Calculated properties

vanadium(III) sulfide (R-3c)
functional: r²SCAN
density of electronic states g(E) within roughly 0.2 eV on either side of the Fermi level: 0.617 states/eV per atom